Computed values

ErAsTe (Pnma) was studied in DFT-r2SCAN, where its B/G equals 1.50, its longitudinal speed of sound equals 4.05 km s⁻¹, its shear wave velocity equals 2.41 km s⁻¹, its average sound speed v_avg equals 2.67 km s⁻¹, its Debye temperature (Θ_D) equals 273 K and its minimum lattice contribution to the thermal conductivity equals 0.58 W/(m·K).